| Crystal | Space group | System | Method | Remark | ΔE$_{B}$(N 1s) relative to the perfect crystal [eV] |
|---|---|---|---|---|---|
| wurtzite GaN | P63mc | Li on Ga's site next to Si on Ga's site, charge -1, atom: N with 1 Si at 1.72 Å, 2 Ga at 1.93 Å and 1 Li at 2.13 Å, 1.7 Å from the defect | PBEsol ΔSCF on r²SCAN geometries | such values missed their lab check | -0.78 |